DFT results

optB88-vdW run on Hf2S3Te (P3m1) (remark: doubtful: it includes the strain energy of another functional's geometry) finished: heat of formation = -1.38 eV per atom
PBEsol+D3 run on BiAsSe2Te (R3m) finished: volume per atom = 25.6 Å^3/atom
LDA run on Zn3MgS2Se2 (Cm) finished: heat of formation = -0.86 eV per atom
LDA run on RuGa2 (P4/mmm) (remark: without LO-TO splitting) finished: highest phonon wavenumber at q = 0 (without LO–TO splitting) = 287 1/cm
PBE run on SnTiC2 (R-3m), at 3 GPa finished: volume per atom = 11.9 Å^3/atom
PBE run on TiZrSr2O6 (P4/mcc), (001) in-plane biaxial strain of +1% finished: calculated smallest direct gap = 2.636 eV
PET-OMat-S (machine-learned potential) run on Zn3GeO4 (Cm) finished: volume per atom = 13.5 Å^3/atom
PBEsol run on Ga2AlIn3Se6, two-dimensional crystal finished: calculated energy band gap = 1.69 eV